DFT results

With rev-vdW-DF2, we obtain for the reaction Ta(N(CH3)2)4* → Ta(N(CH3)2)3* + N(CH3)2* on N-terminated ε-TaN(10-11) a Ta-N distance in the transition state (breaking bond) of 2.85 Å, a magnitude of the transition state's imaginary frequency (rigid slab) of 37 cm-1, a net Bader charge on the adsorbate in the transition state of -0.21 e and a zero-point correction to the forward barrier of -0.02 eV.